lutetium chromium carbide (Lu₂Cr₂C₃) in C2/m, monoclinic (-1.6% equibiaxial strain in (100)) was studied in PBEsol, where its elastic strain energy equals 4.877 meV atom⁻¹ and its average of the two in-plane principal stresses (tension taken as positive) equals -4.048 GPa.

Within MEAM (force field), rock-salt NbC (+1.6% equibiaxial strain in (110)) is found to have an elastic strain energy of 11.16 meV atom⁻¹ and an average of the two in-plane principal stresses (tension taken as positive) of 9.223 GPa.